ωB97M-V/SMD//B3LYP-D4 with no outer waters gives the aqueous conversion of [Sc(HO2)(H2O)5]²⁺ (distorted pentagonal bipyramidal, singlet, ligand bound by 1 O and 1 OH, protonated at coordinated O) to [Sc(HO2)(H2O)7]²⁺ (dodecahedral, singlet, ligand bound by 1 O, protonated at O) (balanced by liquid water; ligand, in any protonation state: peroxide) (remark: not checked against measurements) a standard free energy change ΔG° at 25 °C of 41.6 kJ/mol.

r2SCAN-D4/SMD//B3LYP-D4 with no outer waters gives the aqueous conversion of [B(C3H3O4)(OH)2(H2O)] (tetrahedral, singlet, ligand bound by 1 carboxyl O, protonated at carboxyl O) to [B(C3H3O4)(OH)2] (trigonal planar, singlet, ligand bound by 1 carboxyl O, protonated at carboxyl O) (balanced by liquid water; ligand, in any protonation state: malonate) (remark: not checked against measurements) a standard free energy change ΔG° at 25 °C of -9.6 kJ/mol.

PBE0-D3(BJ)/SMD//B3LYP-D4 with no outer waters gives the aqueous conversion of [Co(C2H8N2)(OH)(H2O)2]⁺ (trigonal bipyramidal, quartet, ligand bound by 2 amine N) to [Co(C2H8N2)(OH)(H2O)]⁺ (tetrahedral, quartet, ligand bound by 2 amine N) (balanced by liquid water; ligand, in any protonation state: ethylenediamine) (remark: not checked against measurements) a standard free energy change ΔG° at 25 °C of -1.9 kJ/mol.

ωB97M-V/SMD//B3LYP-D4 with no outer waters gives the aqueous conversion of [WO(H2PO4)2(OH)2(H2O)] (distorted octahedral, singlet, ligand bound by 2 phosphoryl O, protonated at phosphoryl O ×4) to [WO2(H2PO4)(H3PO4)(OH)(H2O)] (octahedral, singlet, ligand bound by 2 phosphoryl O, protonated at phosphoryl O ×5) (balanced by liquid water; ligand, in any protonation state: phosphate) (remark: not checked against measurements) a standard free energy change ΔG° at 25 °C of -4.1 kJ/mol.

PBE0-D3(BJ)/SMD//B3LYP-D4 with no outer waters gives the aqueous conversion of [Hf(C6H5O7)(OH)2(H2O)2]⁻ (capped octahedral, singlet, ligand bound by 1 alcohol O and 2 carboxyl O, protonated at carboxyl O) to [Hf(C6H6O7)(OH)3(H2O)]⁻ (octahedral, singlet, ligand bound by 1 alcohol O and 1 carboxyl O, protonated at carboxyl O ×2) (balanced by liquid water; ligand, in any protonation state: citrate) (remark: not checked against measurements) a standard free energy change ΔG° at 25 °C of 2.1 kJ/mol.

ωB97M-V/SMD//B3LYP-D4 with 12 explicit outer waters and a learned potential's vibrations predicts that the aqueous conversion of [Cu(C3H6NO2)(H2O)] (linear, singlet, ligand bound by 1 amine N) to [Cu(C3H6NO2)(H2O)3] (tetrahedral, singlet, ligand bound by 1 amine N) (balanced by liquid water; ligand, in any protonation state: β-alaninate) (remark: not checked against measurements; unsure by about 10 kJ/mol) has a standard free energy change ΔG° at 25 °C of 13.0 kJ/mol.

r2SCAN-D4/SMD//B3LYP-D4 with no outer waters gives the aqueous conversion of [La(HO2)2(H2O)5]⁺ (distorted tricapped trigonal prismatic, singlet, ligand bound by 2 O and 2 OH, protonated at coordinated O ×2) to [La(HO2)2(H2O)6]⁺ (capped square antiprismatic, singlet, ligand bound by 2 O and 1 OH, protonated at O and coordinated O) (balanced by liquid water; ligand, in any protonation state: peroxide) (remark: not checked against measurements) a standard free energy change ΔG° at 25 °C of 15.7 kJ/mol.

ωB97M-V/SMD//B3LYP-D4 with no outer waters predicts that the aqueous conversion of [Ce(HO2)(OH)(H2O)5]⁺ (distorted dodecahedral, doublet, ligand bound by 1 O and 1 OH, protonated at coordinated O) to [Ce(HO2)(OH)(H2O)4]⁺ (pentagonal bipyramidal, doublet, ligand bound by 1 O and 1 OH, protonated at coordinated O) (balanced by liquid water; ligand, in any protonation state: peroxide) (remark: not checked against measurements) has a standard free energy change ΔG° at 25 °C of -7.0 kJ/mol.

r2SCAN-D4/SMD//B3LYP-D4 with no outer waters gives the aqueous conversion of C3H3O4⁻ (singlet, closed by a hydrogen bond from an acidic OH to another of its oxygens, protonated at carboxyl O) to C3H3O4⁻ (singlet, protonated at carboxyl O) (ligand, in any protonation state: malonate) (remark: not checked against measurements) a standard free energy change ΔG° at 25 °C of 29.2 kJ/mol.

ωB97M-V/SMD//B3LYP-D4 with no outer waters gives the aqueous conversion of [SiO2F2]²⁻ (tetrahedral, singlet) to [SiOF2(OH)2]²⁻ (trigonal bipyramidal, singlet) (reaction balanced with liquid water) (remark: not checked against measurements) a standard free energy change ΔG° at 25 °C of 12.0 kJ/mol.

PBE0-D3(BJ)/SMD//B3LYP-D4 with no outer waters predicts that the aqueous conversion of [Sr(C6H5O7)(H2O)5]⁻ (dodecahedral, singlet, ligand bound by 1 alcohol OH and 2 carboxyl O, protonated at coordinated alcohol O) to [Sr(C6H5O7)(H2O)5]⁻ (dodecahedral, singlet, ligand bound by 3 carboxyl O, protonated at alcohol O) (ligand, in any protonation state: citrate) (remark: not checked against measurements) has a standard free energy change ΔG° at 25 °C of 15.9 kJ/mol.

r2SCAN-D4/SMD//B3LYP-D4 with no outer waters predicts that the aqueous conversion of [Co(C2H3O3)(H2O)4]⁺ (octahedral, quartet, ligand bound by 1 alcohol OH and 1 carboxyl O, protonated at coordinated alcohol O) to [Co(C2H3O3)(H2O)3]⁺ (trigonal bipyramidal, quartet, ligand bound by 1 alcohol OH and 1 carboxyl O, protonated at coordinated alcohol O) (balanced by liquid water; ligand, in any protonation state: glycolate) (remark: not checked against measurements) has a standard free energy change ΔG° at 25 °C of 17.3 kJ/mol.

ωB97M-V/SMD//B3LYP-D4 with no outer waters gives the aqueous conversion of [Cu(C6H5O7)(H2O)3]⁻ (octahedral, doublet, ligand bound by 1 alcohol OH and 2 carboxyl O, protonated at coordinated alcohol O) to [Cu(C6H5O7)(H2O)2]⁻ (square pyramidal, doublet, ligand bound by 1 alcohol OH and 2 carboxyl O, protonated at coordinated alcohol O) (balanced by liquid water; ligand, in any protonation state: citrate) (remark: not checked against measurements) a standard free energy change ΔG° at 25 °C of -0.7 kJ/mol.

r2SCAN-D4/SMD//B3LYP-D4 with no outer waters predicts that the aqueous conversion of [Zn(C6H4O2)(H2O)4] (octahedral, singlet, ligand bound by 2 phenolic O) to [Zn(C6H4O2)(H2O)3] (trigonal bipyramidal, singlet, ligand bound by 2 phenolic O) (balanced by liquid water; ligand, in any protonation state: catecholate) (remark: not checked against measurements) has a standard free energy change ΔG° at 25 °C of -2.6 kJ/mol.

ωB97M-V/SMD//B3LYP-D4 with 12 explicit outer waters and a learned potential's vibrations gives the aqueous conversion of [In(NH3)(OH)(H2O)4]²⁺ (octahedral, singlet) to [In(NH3)(OH)(H2O)5]²⁺ (pentagonal bipyramidal, singlet) (reaction balanced with liquid water) (remark: not checked against measurements; unsure by about 10 kJ/mol) a standard free energy change ΔG° at 25 °C of 28.0 kJ/mol.

r2SCAN-D4/SMD//B3LYP-D4 with no outer waters gives the aqueous conversion of [Zn(HPO4)(H2O)5] (octahedral, singlet, ligand bound by 1 phosphoryl O, protonated at phosphoryl O) to [Zn(HPO4)(H2O)4] (trigonal bipyramidal, singlet, ligand bound by 1 phosphoryl O, protonated at phosphoryl O) (balanced by liquid water; ligand, in any protonation state: phosphate) (remark: not checked against measurements) a standard free energy change ΔG° at 25 °C of 10.0 kJ/mol.

r2SCAN-D4/SMD//B3LYP-D4 with no outer waters gives the aqueous conversion of [Pb(C2H3O2)(H2O)3]⁺ (roughly square pyramidal, singlet, ligand bound by 2 carboxyl O) to [Pb(C2H3O2)(H2O)4]⁺ (square pyramidal, singlet, ligand bound by 1 carboxyl O) (balanced by liquid water; ligand, in any protonation state: acetate) (remark: not checked against measurements) a standard free energy change ΔG° at 25 °C of 11.7 kJ/mol.

LC-ωPBE-D3(BJ)/SMD//B3LYP-D4 with no outer waters predicts that the aqueous conversion of [Sb(C2H3O2)(OH)2(H2O)] (seesaw, singlet, ligand bound by 1 carboxyl O) to [Sb(C2H4O2)(OH)3] (seesaw, singlet, ligand bound by 1 carboxyl O, protonated at carboxyl O) (balanced by liquid water; ligand, in any protonation state: acetate) (remark: not checked against measurements) has a standard free energy change ΔG° at 25 °C of 4.0 kJ/mol.

PBE0-D3(BJ)/SMD//B3LYP-D4 with no outer waters gives the aqueous conversion of [Hf(CH3O3S)(OH)3(H2O)2] (distorted octahedral, singlet, ligand bound by 1 sulfuryl O) to [Hf(CH3O3S)(OH)3(H2O)] (octahedral, singlet, ligand bound by 2 sulfuryl O) (balanced by liquid water; ligand, in any protonation state: methanesulfonate) (remark: not checked against measurements) a standard free energy change ΔG° at 25 °C of 16.1 kJ/mol.

LC-ωPBE-D3(BJ)/SMD//B3LYP-D4 with no outer waters predicts that the aqueous conversion of [Y(HO2)(H2O)6]²⁺ (distorted dodecahedral, singlet, ligand bound by 1 O and 1 OH, protonated at coordinated O) to [Y(HO2)(H2O)8]²⁺ (capped square antiprismatic, singlet, ligand bound by 1 O, protonated at O) (balanced by liquid water; ligand, in any protonation state: peroxide) (remark: not checked against measurements) has a standard free energy change ΔG° at 25 °C of 47.9 kJ/mol.

r2SCAN-D4/SMD//B3LYP-D4 with no outer waters predicts that the aqueous conversion of [Hf(C2H4NO2)(OH)3(H2O)2] (distorted pentagonal bipyramidal, singlet, ligand bound by 1 O on N and 1 carbonyl O, protonated at amide N) to [Hf(C2H4NO2)(OH)3] (trigonal bipyramidal, singlet, ligand bound by 1 O on N and 1 carbonyl O, protonated at amide N) (balanced by liquid water; ligand, in any protonation state: acetohydroxamate) (remark: not checked against measurements) has a standard free energy change ΔG° at 25 °C of -0.3 kJ/mol.

ωB97M-V/SMD//B3LYP-D4 with 12 explicit outer waters and a learned potential's vibrations predicts that the aqueous conversion of [TaO(NH3)(OH)3(H2O)] (octahedral, singlet) to [Ta(NH3)(OH)5] (octahedral, singlet) (reaction balanced with liquid water) (remark: not checked against measurements; unsure by about 10 kJ/mol) has a standard free energy change ΔG° at 25 °C of 11.0 kJ/mol.

r2SCAN-D4/SMD//B3LYP-D4 with no outer waters predicts that the aqueous conversion of [In(C2O4)(OH)(H2O)3] (octahedral, singlet, ligand bound by 2 carboxyl O) to [In(C2O4)(OH)(H2O)2] (trigonal bipyramidal, singlet, ligand bound by 2 carboxyl O) (balanced by liquid water; ligand, in any protonation state: oxalate) (remark: not checked against measurements) has a standard free energy change ΔG° at 25 °C of 23.7 kJ/mol.

ωB97M-V/SMD//B3LYP-D4 with no outer waters predicts that the aqueous conversion of [Si(C2H3O2)(OH)3] (tetrahedral, singlet, ligand bound by 1 carboxyl O) to [Si(C2H3O2)(OH)3(H2O)] (trigonal bipyramidal, singlet, ligand bound by 1 carboxyl O) (balanced by liquid water; ligand, in any protonation state: acetate) (remark: not checked against measurements) has a standard free energy change ΔG° at 25 °C of 37.5 kJ/mol.

PBE0-D3(BJ)/SMD//B3LYP-D4 with no outer waters gives the aqueous conversion of [Sb(C6H6O7)(OH)] (distorted seesaw, singlet, ligand bound by 1 alcohol O and 2 carboxyl O, protonated at carboxyl O ×2) to [Sb(C6H6O7)(OH)(H2O)] (seesaw, singlet, ligand bound by 1 alcohol O and 1 carboxyl O, protonated at carboxyl O ×2) (balanced by liquid water; ligand, in any protonation state: citrate) (remark: not checked against measurements) a standard free energy change ΔG° at 25 °C of 11.2 kJ/mol.

ωB97M-V/SMD//B3LYP-D4 with no outer waters gives the aqueous conversion of [WO(C4H4O5)(OH)2] (distorted octahedral, singlet, ligand bound by 1 alcohol O and 2 carboxyl O, protonated at carboxyl O) to [WO(C4H4O5)(OH)2(H2O)] (octahedral, singlet, ligand bound by 1 alcohol O and 1 carboxyl O, protonated at carboxyl O) (balanced by liquid water; ligand, in any protonation state: L-malate) (remark: not checked against measurements) a standard free energy change ΔG° at 25 °C of 6.4 kJ/mol.

r2SCAN-D4/SMD//B3LYP-D4 with no outer waters gives the aqueous conversion of [TiOCl2(H2O)3] (distorted octahedral, singlet) to [TiOCl2(H2O)2] (square pyramidal, singlet) (reaction balanced with liquid water) (remark: not checked against measurements; a structure keeps a stray imaginary mode) a standard free energy change ΔG° at 25 °C of 4.8 kJ/mol.

r2SCAN-D4/SMD//B3LYP-D4 with no outer waters predicts that the aqueous conversion of [Ni(C6H5O7)(OH)(H2O)2]²⁻ (octahedral, triplet, ligand bound by 1 alcohol OH and 2 carboxyl O, protonated at coordinated alcohol O) to [Ni(C6H5O7)(OH)(H2O)3]²⁻ (octahedral, triplet, ligand bound by 1 alcohol OH and 1 carboxyl O, protonated at coordinated alcohol O) (balanced by liquid water; ligand, in any protonation state: citrate) (remark: not checked against measurements) has a standard free energy change ΔG° at 25 °C of 28.6 kJ/mol.

r2SCAN-D4/SMD//B3LYP-D4 with no outer waters predicts that the aqueous conversion of [Ce(C3H2O4)(H2O)8]⁺ (tricapped trigonal prismatic, doublet, ligand bound by 1 carboxyl O) to [Ce(C3H2O4)(H2O)5]⁺ (capped trigonal prismatic, doublet, ligand bound by 2 carboxyl O) (balanced by liquid water; ligand, in any protonation state: malonate) (remark: not checked against measurements; Ce's f orbital was held fixed, which can move it by several kJ/mol) has a standard free energy change ΔG° at 25 °C of -1.3 kJ/mol.

LC-ωPBE-D3(BJ)/SMD//B3LYP-D4 with no outer waters predicts that the aqueous conversion of [Hf(C4H3O6)(OH)(H2O)3] (capped octahedral, singlet, ligand bound by 1 alcohol O and 2 carboxyl O, protonated at alcohol O) to [Hf(C4H4O6)(OH)2(H2O)2] (pentagonal bipyramidal, singlet, ligand bound by 1 alcohol OH and 2 carboxyl O, protonated at alcohol O and coordinated alcohol O) (balanced by liquid water; ligand, in any protonation state: L-tartrate) (remark: not checked against measurements) has a standard free energy change ΔG° at 25 °C of 4.4 kJ/mol.

ωB97M-V/SMD//B3LYP-D4 with 12 explicit outer waters and a learned potential's vibrations gives the aqueous conversion of [Cu(NH2OH)(H2O)3]⁺ (tetrahedral, singlet, ligand bound by 1 amine N, protonated at O on N) to [Cu(NH2OH)(H2O)2]⁺ (T-shaped, singlet, ligand bound by 1 amine N, protonated at O on N) (balanced by liquid water; ligand, in any protonation state: hydroxylamine) (remark: not checked against measurements; unsure by about 10 kJ/mol) a standard free energy change ΔG° at 25 °C of 9.0 kJ/mol.

LC-ωPBE-D3(BJ)/SMD//B3LYP-D4 with no outer waters gives the aqueous conversion of [Co(NH2OH)2(H2O)4]²⁺ (octahedral, quartet, ligand bound by 1 O on N and 1 amine N, protonated at O on N and amine N) to [Co(NH2OH)2(H2O)3]²⁺ (trigonal bipyramidal, quartet, ligand bound by 2 O on N, protonated at amine N ×2) (balanced by liquid water; ligand, in any protonation state: hydroxylamine) (remark: not checked against measurements) a standard free energy change ΔG° at 25 °C of 19.1 kJ/mol.